Si3Ge (P-4m2) was studied in HSE03, where its calculated energy band gap equals 0.82 eV. wurtzite CdS (P63mc) was studied in PBEsol0, where its calculated energy band gap equals 2.58 eV. When it is measured, the band gap is 2.45 eV (wurtzite). Within HSE06@PBE, CsGeCl3 (R3m) is found to have a calculated energy band gap of 1.85 eV. SnSi5C6 (P3m1) was studied in PBE+D3, where its calculated energy band gap equals 0.77 eV. CaMgCl4 (P-3m1) was studied in DFT-HSE06, where its calculated energy band gap equals 6.51 eV. Pt6GeSi2 (P31m) was studied in DFT-PBE, where its calculated energy band gap equals 0.00 eV. In3PAsSb (Imm2) was studied in r²SCAN+rVV10, where its calculated energy band gap equals 0.00 eV. Within r²SCAN+rVV10, TaMoSe4 (P-6m2) (+1.6% uniaxial strain along [11-20], other dimensions held) is found to have a calculated energy band gap of 0.00 eV.